formula  system  theory  remark  result
a-SiO₂ (4.1 OH/nm²)  reaction O-H* + TiBr4 → O-TiBr3* + HBr, 1.45 nm² cell  rev-vdW-DF2//r2SCAN+rVV10  r2SCAN+rVV10 missed its lab check on barriers; a higher saddle may lie on the way; a lower path may exist; one patch of a glass that a learned potential made; the slab has a lower form  transition-state energy referenced to the reactants at infinite separation -0.10 eV
NH₂/NH-terminated amorphous Si₃N₄ (4.3 NH₂/nm², 4.3 NH/nm²)  reaction N-H* + Hf(NMe2)4 → N-Hf(NMe2)3* + HNMe2 (Hf(NMe2)4 = tetrakis(dimethylamido)hafnium) at a full inhibitor layer of butanoic acid (bound by nPrCOOH + NH2* → C4H7O2* + NH3; 4.3 per nm²), less one molecule per cell,, 1.16 nm² cell  rev-vdW-DF2//r2SCAN+rVV10  not checked against measurements; an unconfirmed saddle; its edge-sharing tetrahedra may be unusually reactive; one patch of a glass that a learned potential made; the slab has a lower form  transition-state energy referenced to the reactants at infinite separation 1.55 eV; activation energy E_a referenced to the adsorbed state 2.21 eV; E_TS(inhibited) − E_TS(uninhibited), each at its best site 2.18 eV
clean (0001) surface of ruthenium  reaction [C4H4S]* + Ru(tmm)(CO)3 → [C4H4S]Ru(tmm)(CO)2* + CO (Ru(tmm)(CO)3 = tricarbonyl(trimethylenemethane)ruthenium) at a full inhibitor layer of thiophene (bound by thiophene → C4H4S*; 2.5 per nm²), less one molecule per cell,, 1.57 nm² cell  r2SCAN+rVV10  not checked against measurements; the top may be a constrained point on the way into the layer  transition-state energy referenced to the reactants at infinite separation -0.52 eV